Task: estimate the LDA result for ordered In0.5Al0.5 in R-3m, No. 166 (remark: doubtful: it relaxed to a cell whose proportions differ from the given one's by over 8%).
Answer: atomic volume 20.8 Å^3/atom

Q: What does PBEsol give for MoW in Cmm2?
A: The atomic volume is 15.5 Å^3/atom.